With collision-limit rate theory on PW6B95-D3(BJ)//ωB97X-D3(BJ), we obtain for the protonolysis reaction InCl3(g) + CH3OH(g) → In(CH3O)Cl2(g) + HCl(g) (remark: the same calculation in ωB97M-V missed its lab check on rates; no saddle was found, and the real rate may be far lower) a log10 of an upper bound on the high-pressure-limit rate coefficient in cm³ molecule⁻¹ s⁻¹ at 100 °C of -20.8, a log10 of an upper bound on the high-pressure-limit rate coefficient in cm³ molecule⁻¹ s⁻¹ at 200 °C of -18.4, a log10 of an upper bound on the high-pressure-limit rate coefficient in cm³ molecule⁻¹ s⁻¹ at 300 °C of -16.8 and a log10 of an upper bound on the high-pressure-limit rate coefficient in cm³ molecule⁻¹ s⁻¹ at 400 °C of -15.6. With collision-limit rate theory on PBE0-D3(BJ)//ωB97X-D3(BJ), we obtain for the protonolysis reaction PtCl2(CO)2 + HN(CH3)2 → Pt(N(CH3)2)Cl(CO)2 + HCl in the gas phase (remark: the same calculation in ωB97M-V missed its lab check on rates; no saddle was found, and the real rate may be far lower) a log10 of an upper bound on the high-pressure-limit rate coefficient in cm³ molecule⁻¹ s⁻¹ at 100 °C of -22.5, a log10 of an upper bound on the high-pressure-limit rate coefficient in cm³ molecule⁻¹ s⁻¹ at 200 °C of -20.0, a log10 of an upper bound on the high-pressure-limit rate coefficient in cm³ molecule⁻¹ s⁻¹ at 300 °C of -18.3 and a log10 of an upper bound on the high-pressure-limit rate coefficient in cm³ molecule⁻¹ s⁻¹ at 400 °C of -17.2.